Simulation summary

Ti3WAl2C2 in P3m1 was studied in DFT (r2SCAN), where its atomic volume equals 14 Å³ per atom.

SnCl4 in I4/mmm was studied in MACE-MPA-0+D3(BJ) (machine-learned potential), where its atomic volume equals 27 Å³ per atom.